1. baddeleyite-type HfO2, Tc dopant on a Hf site, spin magnetic moments of 2 and 1 μB in charge states -1 and -2, respectively: HISS mass-weighted displacement ΔQ between the charge states (-1/-2) 1.60 amu^½ Å, largest displacement of an atom between the charge states (-1/-2) 0.11 Å
2. beta-Si3N4, N monovacancy, N site surrounded by 3 Si atoms averaging 1.73 Å away, m_tot(q = +2) = 1 μB, m_tot(q = +1) = 0 μB: DFT (r2SCAN) (remark: one charge is never the lowest (negative U); one charge would lose its carrier to a band) mass-weighted displacement ΔQ between the charge states (+2/+1) 2.82 amu^½ Å, largest displacement of an atom between the charge states (+2/+1) 0.28 Å
3. nitrogen vacancy near the Al2O3/Al0.25Ga0.75N(0001) interface, depth 6.1 Å in Al0.25Ga0.75N, interface 2 = N-polar (000-1) Al0.25Ga0.75N meeting Al2O3, 1 Al + 3 Ga nearest neighbours: hybrid DFT (HSE06) (remark: one site in one model; this method missed its lab check) mass-weighted displacement ΔQ between the charge states (+3/+1) 7.2 amu^½ Å
4. alpha-quartz SiO2 (space group P3221), Cr on Si's site, net spin 3 μB at charge -1 and 4 μB at charge -2, in a metastable form at charge -2: DD-r2SCAN mass-weighted displacement ΔQ between the charge states (-1/-2) 3.45 amu^½ Å, largest displacement of an atom between the charge states (-1/-2) 0.36 Å